- O56SnV16Zr7 (space group No. 148): DFT-HSE06 calculated bandgap energy 4.12 eV
- Cu7S4 (space group No. 62): DFT-r2SCAN calculated bandgap energy 0.00 eV [measured: Cu1.75S (alloy, orthorhombic anilite, Pnma): optical gap = 2.02 eV (direct-gap extrapolation, thermally evaporated film, Tauc plot)]
- Cu2HgSSe3Si (space group No. 8): r²SCAN+rVV10 calculated bandgap energy 0.38 eV
- Ca24O36RhRu5 (space group No. 147): DFT-r2SCAN calculated bandgap energy 0.00 eV